SnPtSe₄ (space group C2/m) / SCAN+rVV10 / E_f -0.45 eV per atom
SnPt₄S₄Se₆ (space group P3m1) / LDA (remark: doubtful: it includes the strain energy of another functional's geometry) / E_f -0.44 eV per atom
CoMn₂TiO₆ (space group R3) / PBEsol / E_f -1.91 eV per atom
SrCdGeSe₄ (space group Ama2) / LDA (remark: doubtful: it includes the strain energy of another functional's geometry) / E_f -0.86 eV per atom
In₈N₄P₂SbAs (space group Cm) / PET-OMat-S (machine-learned potential) / E_f 0.13 eV per atom
Pb2Ge2SSe3 (space group Cmmm) / PBEsol / E_f -0.32 eV per atom
PtIr₂Si₂ (space group P-3m1) / TM / E_f -0.60 eV per atom
BeCu₂SiTeSe₃ (space group P1), P1 order with 50% unlike pairs / PBEsol / E_f -0.23 eV per atom
Mn₂Pd₅Si (space group Pbam) / vdW-DF2 (remark: not the ground state; doubtful: it includes the strain energy of another functional's geometry) / E_f -0.21 eV per atom
Ag₂SiTe₃ (space group Imm2) / r2SCAN / E_f -0.08 eV per atom
Ga6AlP6Sb (space group R3m) / HSE06 (remark: doubtful: it includes the strain energy of another functional's geometry) / E_f -0.46 eV per atom
Cu₂HgGeS₄ (space group P1) / MACE-MPA-0 (machine-learned potential) / E_f -0.22 eV per atom